Calculated properties

At the DFT-r2SCAN level, tetragonal La2 Pt3 Si4 Sn1 (P-4m2) shows an electrons per atom (filled shells, La 5d) of 2.3, a band centre from the Fermi level (filled shells, La 5d) of -3.04 eV, an electrons per atom (filled shells, La 4f) of 0.2, a band centre from the Fermi level (filled shells, La 4f) of -2.13 eV, an electrons per atom (filled shells, Pt 5d) of 8.9 and a band centre from the Fermi level (filled shells, Pt 5d) of -4.32 eV.

According to DFT-r2SCAN, monoclinic Ga1 In3 Sr3 (C2/m) has an electrons per atom (filled shells, In 5s) of 1.4, a band centre from the Fermi level (filled shells, In 5s) of -5.20 eV, an electrons per atom (filled shells, In 5p) of 2.6, a band centre from the Fermi level (filled shells, In 5p) of -1.57 eV, an electrons per atom (filled shells, Ga 4s) of 1.2 and a band centre from the Fermi level (filled shells, Ga 4s) of -6.22 eV.

At the r²SCAN+rVV10 level, CaLaNi2 (R3m) shows a shear modulus of 14.6 GPa, a Young's modulus of 38.9 GPa, a Poisson ratio of 0.33, a density of 4.83 g/cm³, a hydrostatic bulk modulus of 36.0 GPa and a universal anisotropy index of 1.9.

At the DFT-r2SCAN level, tetragonal Ag1 Y4 Zn3 (P4/mmm) shows a unscreened plasma energy of free electrons of 3.67 eV, a least unscreened plasma energy over polarisations of 3.34 eV, a lowest plasmon of 12.20 eV, a plasmonic quality −ε1/ε2 at 633 nm of 0.04, a sunlight absorbed by an opaque piece of 46 % and a daylight through a 10 nm film of 32 %.

According to DFT-r2SCAN, Hf4Mn3Cu (Pmmm) has a plasma frequency of 4.17 eV, a rms Fermi velocity of 3.34 ×10⁵ m/s, a resistivity times mean free path of 10.7 ×10⁻¹⁶ Ω m², a lowest plasma frequency of 3.29 eV, a highest plasma frequency of 5.26 eV and a resistivity times mean free path along best axis of 6.69 ×10⁻¹⁶ Ω m².

According to r²SCAN+rVV10, C26H40O2 (P-1) has a field gradient Vzz (O) of 16.8 ×10²¹ V/m², a field gradient's asymmetry (O) of 0.65, a quadrupole coupling size (O) of 10.4 MHz and a highest NQR line (O) of 2.92 MHz.

At the DFT-r2SCAN level, K2TcO2F4 (C2/m) shows a magnetic moment of 0.00 μB/atom.

According to r²SCAN+U+rVV10, monoclinic Bi2 Cl3 Fe1 O7 Se2 (P21/m) has a computed band gap of 2.31 eV.

According to DFT-r2SCAN, monoclinic Cu2 Ir1 La2 (C2/m) has an absorption of a small sphere in water (400 to 700 nm) of 15 μm²/μm³ and an absorption of a small sphere in water (700 to 1350 nm) of 5.7 μm²/μm³.

At the DFT-r2SCAN level, tetragonal La1 Mn1 Si1 (P4/nmm) shows a mean Bader basin volume (La) of 26.4 Å³, a mean Bader basin volume (Mn) of 14.1 Å³ and a mean Bader basin volume (Si) of 26.0 Å³.

At the DFT-r2SCAN level, orthorhombic Au1 In2 Y1 (Cmcm) shows a states at the Fermi level per eV per atom of its element (Y 4d) of 0.75, a states at the Fermi level per eV per atom of its element (Au 5d) of 0.12, a states at the Fermi level per eV per atom of its element (In 5s) of 0.082 and a states at the Fermi level per eV per atom of its element (In 5p) of 0.23.

At the r²SCAN+rVV10 level, monoclinic Ac1 K2 Pu1 Se4 (P2/m) shows a formation energy of -1.95 eV/atom.